{"formula": "gaseous MgI", "case": "name: magnesium monoiodide", "xc": "G0W0@ωB97X-D3(BJ)//ωB97X-D3(BJ)", "remark": "not checked against measurements", "ionization energy of occupied level 1, counted from the highest, degenerate levels grouped [eV]": 7.7, "ionization energy of occupied level 2, counted from the highest, degenerate levels grouped [eV]": 9.5, "ionization energy of occupied level 3, counted from the highest, degenerate levels grouped [eV]": 10.6, "ionization energy of occupied level 4, counted from the highest, degenerate levels grouped [eV]": 11.0, "ionization energy of occupied level 5, counted from the highest, degenerate levels grouped [eV]": 20.2}
{"formula": "gaseous BH2(OtBu)", "case": "name: (tert-butoxy)borane", "xc": "G0W0@ωB97X-D3(BJ)//ωB97X-D3(BJ)", "ionization energy of occupied level 1, counted from the highest, degenerate levels grouped [eV]": 10.9, "ionization energy of occupied level 2, counted from the highest, degenerate levels grouped [eV]": 11.5, "ionization energy of occupied level 3, counted from the highest, degenerate levels grouped [eV]": 12.3, "ionization energy of occupied level 4, counted from the highest, degenerate levels grouped [eV]": 13.1, "ionization energy of occupied level 5, counted from the highest, degenerate levels grouped [eV]": 13.5, "ionization energy of occupied level 6, counted from the highest, degenerate levels grouped [eV]": 13.5}
{"formula": "gaseous CrO3", "case": "name: chromium trioxide", "xc": "G0W0@ωB97X-D3(BJ)//ωB97X-D3(BJ)", "remark": "not checked against measurements", "ionization energy of occupied level 1, counted from the highest, degenerate levels grouped [eV]": 11.9, "ionization energy of occupied level 2, counted from the highest, degenerate levels grouped [eV]": 12.6, "ionization energy of occupied level 3, counted from the highest, degenerate levels grouped [eV]": 13.0, "ionization energy of occupied level 4, counted from the highest, degenerate levels grouped [eV]": 14.8, "ionization energy of occupied level 5, counted from the highest, degenerate levels grouped [eV]": 15.8, "ionization energy of occupied level 6, counted from the highest, degenerate levels grouped [eV]": 29.1}
{"formula": "gaseous tBuCOOH", "case": "name: pivalic acid", "xc": "G0W0@ωB97X-D3(BJ)//ωB97X-D3(BJ)", "ionization energy of occupied level 1, counted from the highest, degenerate levels grouped [eV]": 10.6, "ionization energy of occupied level 2, counted from the highest, degenerate levels grouped [eV]": 12.0, "ionization energy of occupied level 3, counted from the highest, degenerate levels grouped [eV]": 12.2, "ionization energy of occupied level 4, counted from the highest, degenerate levels grouped [eV]": 13.0, "ionization energy of occupied level 5, counted from the highest, degenerate levels grouped [eV]": 13.4, "ionization energy of occupied level 6, counted from the highest, degenerate levels grouped [eV]": 13.9}
{"formula": "gaseous SbCl2(SMe)", "case": "name: dichloro(methanethiolato)antimony", "xc": "G0W0@ωB97X-D3(BJ)//ωB97X-D3(BJ)", "ionization energy of occupied level 1, counted from the highest, degenerate levels grouped [eV]": 9.7}
{"formula": "gaseous HfF4(PH3)", "case": "name: tetrafluoro(phosphine)hafnium", "xc": "G0W0@ωB97X-D3(BJ)//ωB97X-D3(BJ)", "remark": "not checked against measurements", "ionization energy of occupied level 1, counted from the highest, degenerate levels grouped [eV]": 11.9, "ionization energy of occupied level 2, counted from the highest, degenerate levels grouped [eV]": 14.3, "ionization energy of occupied level 3, counted from the highest, degenerate levels grouped [eV]": 14.7, "ionization energy of occupied level 4, counted from the highest, degenerate levels grouped [eV]": 15.2, "ionization energy of occupied level 5, counted from the highest, degenerate levels grouped [eV]": 15.6, "ionization energy of occupied level 6, counted from the highest, degenerate levels grouped [eV]": 15.7}
{"formula": "gaseous SnMe(NH2)", "case": "name: amido(methyl)tin", "xc": "G0W0@ωB97X-D3(BJ)//ωB97X-D3(BJ)", "ionization energy of occupied level 1, counted from the highest, degenerate levels grouped [eV]": 8.4}
{"formula": "gaseous PHMe", "case": "name: hydrido(methyl)phosphorus", "xc": "G0W0@ωB97X-D3(BJ)//ωB97X-D3(BJ)", "remark": "not checked against measurements", "ionization energy of occupied level 1, counted from the highest, degenerate levels grouped [eV]": 9.0, "ionization energy of occupied level 2, counted from the highest, degenerate levels grouped [eV]": 10.3, "ionization energy of occupied level 3, counted from the highest, degenerate levels grouped [eV]": 10.8, "ionization energy of occupied level 4, counted from the highest, degenerate levels grouped [eV]": 12.8, "ionization energy of occupied level 5, counted from the highest, degenerate levels grouped [eV]": 14.6, "ionization energy of occupied level 6, counted from the highest, degenerate levels grouped [eV]": 15.0}
{"formula": "gaseous C6F5", "case": "name: pentafluorophenyl radical", "xc": "G0W0@ωB97X-D3(BJ)//ωB97X-D3(BJ)", "remark": "not checked against measurements", "ionization energy of occupied level 1, counted from the highest, degenerate levels grouped [eV]": 10.1, "ionization energy of occupied level 2, counted from the highest, degenerate levels grouped [eV]": 10.3, "ionization energy of occupied level 3, counted from the highest, degenerate levels grouped [eV]": 10.5, "ionization energy of occupied level 4, counted from the highest, degenerate levels grouped [eV]": 11.9, "ionization energy of occupied level 5, counted from the highest, degenerate levels grouped [eV]": 13.4, "ionization energy of occupied level 6, counted from the highest, degenerate levels grouped [eV]": 14.3}
{"formula": "gaseous TiCl2(OH)", "case": "name: dichloro(hydroxo)titanium", "xc": "G0W0@ωB97X-D3(BJ)//ωB97X-D3(BJ)", "remark": "not checked against measurements", "ionization energy of occupied level 1, counted from the highest, degenerate levels grouped [eV]": 9.1, "ionization energy of occupied level 2, counted from the highest, degenerate levels grouped [eV]": 11.6, "ionization energy of occupied level 3, counted from the highest, degenerate levels grouped [eV]": 12.1, "ionization energy of occupied level 4, counted from the highest, degenerate levels grouped [eV]": 12.6, "ionization energy of occupied level 5, counted from the highest, degenerate levels grouped [eV]": 13.2, "ionization energy of occupied level 6, counted from the highest, degenerate levels grouped [eV]": 13.2}
{"formula": "gaseous SiMe3(iBu)", "case": "name: isobutyltrimethylsilane", "xc": "G0W0@ωB97X-D3(BJ)//ωB97X-D3(BJ)", "ionization energy of occupied level 1, counted from the highest, degenerate levels grouped [eV]": 10.1, "ionization energy of occupied level 2, counted from the highest, degenerate levels grouped [eV]": 10.7, "ionization energy of occupied level 3, counted from the highest, degenerate levels grouped [eV]": 11.7, "ionization energy of occupied level 4, counted from the highest, degenerate levels grouped [eV]": 11.8, "ionization energy of occupied level 5, counted from the highest, degenerate levels grouped [eV]": 12.4, "ionization energy of occupied level 6, counted from the highest, degenerate levels grouped [eV]": 13.3}
{"formula": "gaseous BBr3(py)", "case": "name: tribromo(pyridine)boron", "xc": "G0W0@ωB97X-D3(BJ)//ωB97X-D3(BJ)", "ionization energy of occupied level 1, counted from the highest, degenerate levels grouped [eV]": 9.3, "ionization energy of occupied level 2, counted from the highest, degenerate levels grouped [eV]": 9.6, "ionization energy of occupied level 3, counted from the highest, degenerate levels grouped [eV]": 10.2, "ionization energy of occupied level 4, counted from the highest, degenerate levels grouped [eV]": 10.5, "ionization energy of occupied level 5, counted from the highest, degenerate levels grouped [eV]": 11.1, "ionization energy of occupied level 6, counted from the highest, degenerate levels grouped [eV]": 11.7}